* In4SbBi3 (space group Pmma), [100]–[001] shear strain: +6.75%: PBE+D3(BJ) theoretical VBM–CBM gap 0.0 eV
* SnHgS2 (space group P4/mmm): MACE-MPA-0 (machine-learned potential) polycrystalline shear modulus in the Voigt-Reuss-Hill approximation 17.29 GPa, E_VRH 46.79 GPa, C11 76.81 GPa, C12 45.68 GPa, C13 38.74 GPa, C33 76.59 GPa
* Hg2SSe (space group P-4m2): LDA (remark: without LO-TO splitting) maximum zone-center phonon frequency (no LO-TO splitting) 238 cm-1
* Ga3AlSb3As (space group Amm2), +2.4% biaxial strain in the (001) plane, other dimensions held: PBE ⟨d_NN⟩ 2.638 Å, shortest Sb–neighbor distance in the first coordination shell 2.680 Å, longest Sb–neighbour distance in the first coordination sphere 2.753 Å
* MgSnN2 (space group R3m), (11-20)-plane biaxial strain: +2%: PBEsol atomic volume 14 Å3/atom
* MoCoB (space group Pnma), (010)-plane biaxial strain: -1%: PBE longest B–neighbour distance in the first coordination sphere 2.400 Å, strain along the (010) plane normal 0.954 %
* rock salt AgF (space group Fm-3m), +2.4% uniaxial deformation along [001]: optB88-vdW (remark: doubtful; without LO-TO splitting) maximum zone-center phonon frequency (no LO-TO splitting) 181 cm-1 [experiment: unstrained AgF (NaCl structure, Fm-3m): zone-centre TO phonon 5.1 THz, or 170 cm⁻¹]
* TaWMo2 (space group P2/m), (001)-plane biaxial strain: +1%: r²SCAN unit-cell parameter a 2.802 Å, lattice constant b 4.535 Å, lattice constant c 5.256 Å, ρ 14.07 g/cc, ⟨d_NN⟩ 2.747 Å, shortest Mo–neighbor distance in the first coordination shell 2.745 Å